{"formula": "TaCl2I2", "sg": "Immm, orthorhombic", "case": "+2.25% shear strain between [010] and [100]", "xc": "rev-vdW-DF2", "total energy per atom referenced to zero strain [meV per atom]": 0.549, "shear stress [GPa]": 0.189}
{"formula": "Cd6S3SeTe2", "sg": "P3m1", "case": "+2% biaxial strain in the (11-20) plane", "xc": "Stillinger-Weber (force field)", "total energy per atom referenced to zero strain [meV per atom]": 7.074, "mean biaxial stress (tension positive) [GPa]": 1.969}
{"formula": "NiCu5Al2", "sg": "R-3m, rhombohedral", "case": "-3% biaxial strain in the (11-20) plane", "xc": "MACE-MPA-0 (machine-learned potential)", "total energy per atom referenced to zero strain [meV per atom]": 22.07, "mean biaxial stress (tension positive) [GPa]": -10.37}
{"formula": "YZnPO", "sg": "R-3m, rhombohedral", "case": "+0.8% biaxial strain in the (10-10) plane", "xc": "PET-OMAD-S (machine-learned potential)", "total energy per atom referenced to zero strain [meV per atom]": 1.248, "mean biaxial stress (tension positive) [GPa]": 1.535}
{"formula": "Co5Cu", "sg": "P-62m, hexagonal", "case": "+1.2% uniaxial strain along [1-100]", "xc": "PET-OMat-S (machine-learned potential)", "total energy per atom referenced to zero strain [meV per atom]": 1.055, "uniaxial tensile stress (negative in compression) [GPa]": 2.474}
{"formula": "PtNiGeSi", "sg": "Pmn21", "case": "-1.5% uniaxial strain along [010]", "xc": "MACE-MPA-0 (machine-learned potential)", "total energy per atom referenced to zero strain [meV per atom]": 1.063, "uniaxial tensile stress (negative in compression) [GPa]": -1.608}
{"formula": "ordered Ge0.25Si0.75", "sg": "R3m, rhombohedral", "case": "+1% biaxial strain in the (0001) plane", "xc": "Tersoff (force field)", "total energy per atom referenced to zero strain [meV per atom]": 2.635, "mean biaxial stress (tension positive) [GPa]": 2.019}
{"formula": "Li2ClI", "sg": "R-3m", "case": "-3.6% biaxial strain in the (10-10) plane, other dimensions held", "xc": "LDA", "total energy per atom referenced to zero strain [meV per atom]": 14.15, "mean biaxial stress (tension positive) [GPa]": -3.285}
{"formula": "α-MnTe", "case": "+0.5% uniaxial strain along [1-100]", "xc": "MACE-MPA-0 (machine-learned potential)", "total energy per atom referenced to zero strain [meV per atom]": 0.084, "uniaxial tensile stress (negative in compression) [GPa]": 0.225}
{"formula": "hexagonal BaTiO3", "sg": "P6_3/mmc, hexagonal", "case": "+2% uniaxial strain along [0001]", "xc": "SevenNet-0+D3(BJ) (machine-learned potential)", "total energy per atom referenced to zero strain [meV per atom]": 3.889, "uniaxial tensile stress (negative in compression) [GPa]": 4.667}
{"formula": "CaCu2O2", "sg": "I4_1/amd, tetragonal", "case": "+1.6% uniaxial strain along [110]", "xc": "LDA", "total energy per atom referenced to zero strain [meV per atom]": 0.668, "uniaxial tensile stress (negative in compression) [GPa]": 1.100}
{"formula": "Mg5AgAuZn5", "sg": "Pm, monoclinic", "case": "-1% biaxial strain in the (010) plane", "xc": "PBEsol", "total energy per atom referenced to zero strain [meV per atom]": 0.657, "mean biaxial stress (tension positive) [GPa]": -0.601}